Calculated properties

r2SCAN meta-GGA gives Hf4TiC5 (Immm) a distance from hafnium to the furthest atom in its first coordination sphere of 2.318 Å.

WC predicts that ZnHg2STe2 (P3m1) (remark: doubtful: it includes the strain energy of another functional's geometry) has a ΔH_f of -0.23 eV per atom.